First-principles data

Formula, Method, Remark, Upper bound on log10(k∞/s⁻¹) at 200 °C, Upper bound on log10(k∞/s⁻¹) at 300 °C, Upper bound on log10(k∞/s⁻¹) at 400 °C
the gas-phase reaction TiPh(OMe)3 → Ti(OMe)3 + Ph, a collision-limit estimate on ωB97M-V//PBE0-D3(BJ), not checked against measurements, -10.5, -5.3, -1.6
gas-phase reaction V(iPr)Cl3 → VCl3 + iPr, a collision-limit estimate on CCSD(T)//PBE0-D3(BJ), not checked against measurements; the program warned about an electronic state, -0.6, 2.9, 5.3